First-principles data

[PBE0-D3(BJ)] gas-phase reaction Hf(NMe2)3(acac) → Hf(NMe2)2(acac) + NMe2, acac: acetylacetonato: Hf-N internuclear distance to the outgoing ligand in the undissociated reactant = 2.046 Å, total Wiberg-Mayer bond order to the leaving ligand = 0.93, relaxed bond stiffness (inverse compliance) of the bond being cleaved = 289 N/m, Bader fragment charge of the leaving ligand before dissociation = -0.61 e, electronic dissociation energy to unrelaxed fragments = 392 kJ/mol
[PBE0-D3(BJ)] gas-phase reaction HfCp2(NEtMe)2 → HfCp2(NEtMe) + NEtMe: Hf-N internuclear distance to the outgoing ligand in the undissociated reactant = 2.077 Å, total Wiberg-Mayer bond order to the leaving ligand = 0.93, relaxed bond stiffness (inverse compliance) of the bond being cleaved = 250 N/m, Bader fragment charge of the leaving ligand before dissociation = -0.60 e, electronic dissociation energy to unrelaxed fragments = 364 kJ/mol
[PBE0-D3(BJ)] gas-phase reaction Hf(SiH3)(NMe2)3 → Hf(SiH3)(NMe2)2 + NMe2: Hf-N internuclear distance to the outgoing ligand in the undissociated reactant = 2.011 Å, total Wiberg-Mayer bond order to the leaving ligand = 1.05, relaxed bond stiffness (inverse compliance) of the bond being cleaved = 324 N/m, Bader fragment charge of the leaving ligand before dissociation = -0.57 e, electronic dissociation energy to unrelaxed fragments = 434 kJ/mol
[PBE0-D3(BJ)] the gas-phase reaction Hf(NMe2)3(OiPr) → Hf(NMe2)2(OiPr) + NMe2: Hf-N internuclear distance to the outgoing ligand in the undissociated reactant = 2.034 Å, total Wiberg-Mayer bond order to the leaving ligand = 0.96, relaxed bond stiffness (inverse compliance) of the bond being cleaved = 305 N/m, Bader fragment charge of the leaving ligand before dissociation = -0.60 e, electronic dissociation energy to unrelaxed fragments = 403 kJ/mol
[PBE0-D3(BJ)] gas-phase reaction HfF4(NCMe) → HfF4 + MeCN, NCMe: acetonitrile: Hf-N internuclear distance to the outgoing ligand in the undissociated reactant = 2.408 Å, total Wiberg-Mayer bond order to the leaving ligand = 0.29, relaxed bond stiffness (inverse compliance) of the bond being cleaved = 73 N/m, Bader fragment charge of the leaving ligand before dissociation = 0.06 e, electronic dissociation energy to unrelaxed fragments = 102 kJ/mol
[PBE0-D3(BJ)] the gas-phase reaction Hf(NH2)3(NMe2) → Hf(NH2)2(NMe2) + NH2 (remark: a structure keeps a stray imaginary mode): Hf-N internuclear distance to the outgoing ligand in the undissociated reactant = 2.041 Å, total Wiberg-Mayer bond order to the leaving ligand = 1.00, relaxed bond stiffness (inverse compliance) of the bond being cleaved = 299 N/m, Bader fragment charge of the leaving ligand before dissociation = -0.64 e, electronic dissociation energy to unrelaxed fragments = 459 kJ/mol
[PBE0-D3(BJ)] gas-phase reaction HfCl4(NHMe2) → HfCl4 + HNMe2: Hf-N internuclear distance to the outgoing ligand in the undissociated reactant = 2.419 Å, total Wiberg-Mayer bond order to the leaving ligand = 0.33, relaxed bond stiffness (inverse compliance) of the bond being cleaved = 84 N/m, Bader fragment charge of the leaving ligand before dissociation = 0.08 e, electronic dissociation energy to unrelaxed fragments = 154 kJ/mol
[PBE0-D3(BJ)] gas-phase reaction HfCl3(hmds) → HfCl3 + hmds, hmds: bis(trimethylsilyl)amido: Hf-N internuclear distance to the outgoing ligand in the undissociated reactant = 1.987 Å, total Wiberg-Mayer bond order to the leaving ligand = 1.09, relaxed bond stiffness (inverse compliance) of the bond being cleaved = 330 N/m, Bader fragment charge of the leaving ligand before dissociation = -0.51 e, electronic dissociation energy to unrelaxed fragments = 526 kJ/mol
[PBE0-D3(BJ)] gas-phase reaction Hf(NH2)2(NMe2)2 → Hf(NH2)(NMe2)2 + NH2: Hf-N internuclear distance to the outgoing ligand in the undissociated reactant = 2.044 Å, total Wiberg-Mayer bond order to the leaving ligand = 0.99, relaxed bond stiffness (inverse compliance) of the bond being cleaved = 295 N/m, Bader fragment charge of the leaving ligand before dissociation = -0.65 e, electronic dissociation energy to unrelaxed fragments = 458 kJ/mol
[PBE0-D3(BJ)] gas-phase reaction Hf(NH2)3(NMe2) → Hf(NH2)3 + NMe2 (remark: a structure keeps a stray imaginary mode): Hf-N internuclear distance to the outgoing ligand in the undissociated reactant = 2.018 Å, total Wiberg-Mayer bond order to the leaving ligand = 1.00, relaxed bond stiffness (inverse compliance) of the bond being cleaved = 316 N/m, Bader fragment charge of the leaving ligand before dissociation = -0.59 e, electronic dissociation energy to unrelaxed fragments = 408 kJ/mol